First-principles data

compound; symmetry; theory; remark; result
hexagonal Al12 La2 Pd7; P-6, No. 174; DFT (r2SCAN); -; "450 nm reflectance 48 %; 550 nm reflectance 51 %; 633 nm reflectance 53 %; 650 nm reflectance 53 %"
Pd7AsP2; I4/mmm; DFT (r2SCAN); -; E_form -0.4 eV/atom
orthorhombic In1 Li1 S2; Pna21, No. 33; DFT (r2SCAN); -; "average net Bader charge per Li atom 0.89 e; average net Bader charge per In atom 1.36 e; average net Bader charge per S atom -1.12 e"
Sr2HoPaBi4; P2/m; hybrid DFT (HSE06); 4f levels left out; computed bandgap 0.4 eV
monoclinic C15H17N3O5; P21, No. 4; r2SCAN + spin-orbit coupling; -; "hole-band spin splitting 0.00 meV; spin splitting ΔCB 0.00 meV"
monoclinic Ba2 Np1 O6 Tl1; C2/m, No. 12; r2SCAN + spin-orbit coupling; -; "hole-band spin splitting 0.00 meV; valence-band spin-splitting coefficient α 0.00 eV Å; spin splitting ΔCB 0.00 meV; conduction-band spin-splitting coefficient α 0.00 eV Å"
orthorhombic Br3 Li6 N1; Ibca, No. 73; DFT (r2SCAN); -; "bandgap pressure coefficient αP 92.3 meV/GPa; computed slope of Eg versus the natural logarithm of volume -2.36 eV; computed volume deformation potential of the minimum direct band gap -2.36 eV; bulk modulus under hydrostatic loading 25.6 GPa"
Sr3La2YTe6; C2/m; r2SCAN+rVV10; -; "avg. Bader vol. (Sr) 20.2 Å^3; avg. Bader vol. (La) 24.9 Å^3; avg. Bader vol. (Y) 17.9 Å^3; avg. Bader vol. (Te) 46.8 Å^3"